Calculated properties

gaseous CrO2Et2, name: diethyldioxochromium by B2GP-PLYP-D3(BJ)//ωB97X-D3(BJ) (remark: not checked against measurements; the double hybrid and the other functionals disagree; spin-contaminated; an electronic state is unsure) -> first vertical ionization energy 12.99 eV
gaseous AsH(NEtMe)2, name: bis(ethylmethylamino)arsine by ωB97M-V//ωB97X-D3(BJ) (remark: not checked against measurements) -> first vertical ionization energy 7.74 eV, IP_ad 7.25 eV
gaseous Mg(SiMe3)Cl, name: chloro(trimethylsilyl)magnesium by B2GP-PLYP-D3(BJ)//ωB97X-D3(BJ) (remark: not checked against measurements) -> first vertical ionization energy 8.51 eV, IP_ad 7.83 eV, adiabatic electron affinity 0.60 eV, negative-ion vertical detachment energy 1.22 eV
gaseous Ni(CO)(PMe3), name: carbonyl(trimethylphosphine)nickel by CCSD(T)//ωB97X-D3(BJ) (remark: not checked against measurements; a large triples correction) -> first vertical ionization energy 6.78 eV, IP_ad 6.62 eV
gaseous Sc(OH)(OEt)2, name: diethoxo(hydroxo)scandium by PBE0-D3(BJ)//ωB97X-D3(BJ) (remark: not checked against measurements) -> first vertical ionization energy 9.05 eV, IP_ad 8.63 eV, adiabatic electron affinity 0.34 eV, negative-ion vertical detachment energy 0.61 eV
gaseous MoF5(NiPr2), name: (diisopropylamido)pentafluoromolybdenum by PBE0-D3(BJ)//ωB97X-D3(BJ) (remark: not checked against measurements) -> first vertical ionization energy 9.77 eV, vertical electron affinity 2.89 eV, adiabatic electron affinity 3.33 eV, negative-ion vertical detachment energy 3.63 eV
gaseous ZrH(iPr)3, name: hydridotriisopropylzirconium by ωB97M-V//ωB97X-D3(BJ) (remark: not checked against measurements) -> first vertical ionization energy 7.81 eV, AIE (cation rearranges) 6.91 eV, EA_ad (rearranged anion structure) 0.27 eV, anion vertical detachment energy (after anion rearrangement) 0.53 eV
gaseous SiEt3Cl, name: chlorotriethylsilane by CCSD(T)//ωB97X-D3(BJ) (remark: not checked against measurements) -> first vertical ionization energy 10.08 eV, IP_ad 9.19 eV
gaseous TeCl(OSiMe3), name: chloro(trimethylsiloxo)tellurium by PBE0-D3(BJ)//ωB97X-D3(BJ) (remark: not checked against measurements) -> first vertical ionization energy 8.14 eV, IP_ad 7.83 eV, vertical electron affinity 0.51 eV, adiabatic electron affinity 2.16 eV, negative-ion vertical detachment energy 3.36 eV
gaseous SbMe2(NiPr2), name: (diisopropylamido)dimethylantimony by ωB97M-V//ωB97X-D3(BJ) (remark: not checked against measurements) -> first vertical ionization energy 7.37 eV
gaseous Cr(CO)5(SMe2), name: pentacarbonyl(dimethyl sulfide)chromium by r²SCAN-D4//ωB97X-D3(BJ) (remark: not checked against measurements; the double hybrid and the other functionals disagree) -> first vertical ionization energy 7.69 eV, IP_ad 7.54 eV